Calculated properties

r²SCAN+rVV10 with HSE06 band edges gives monolayer MoTe2 on TaN(100) (remark: this method failed a lab check: a barrier's change between two contacts, against spectra) an n-type Schottky barrier height of 0.463 eV and a p-type Schottky barrier height of 0.913 eV. r²SCAN with HSE06 band edges predicts that c-BN(001) covered by YGe (remark: this method failed its lab check) has an n-type Schottky barrier height of 3.71 eV and a p-type Schottky barrier height of 2.07 eV. r²SCAN+rVV10 with HSE06 band edges predicts that TbAs(100) on top of SiC₂N₄(100) (remark: this method failed a lab check: a barrier's change between two metals on one substrate; 4f levels left out) has an n-type Schottky barrier height of 3.04 eV and a p-type Schottky barrier height of 2.52 eV. r²SCAN with HSE06 band edges predicts that InGaAs₂(001) covered by ZrGa₂ (remark: this method failed its lab check) has an n-type Schottky barrier height of -0.20 eV and a p-type Schottky barrier height of 0.72 eV. r²SCAN+rVV10 with HSE06 band edges gives Ce(111)/LiF(001) an n-type Schottky barrier height of 4.14 eV. r²SCAN+rVV10 with HSE06 band edges gives SrHg(110) on top of hexagonal GaN(112̄0) (remark: this method failed a lab check: a barrier's change between two metals on one substrate) an n-type Schottky barrier height of 1.01 eV and a p-type Schottky barrier height of 2.19 eV. r²SCAN with HSE06 band edges predicts that LaPd3 on Si(110) (remark: this method failed its lab check) has an n-type Schottky barrier height of 0.59 eV and a p-type Schottky barrier height of 0.53 eV. r²SCAN with HSE06 band edges predicts that InAlP₂(001) covered by Zr₃Cu₄Si₂ (remark: this method failed its lab check) has an n-type Schottky barrier height of 0.77 eV and a p-type Schottky barrier height of 1.46 eV.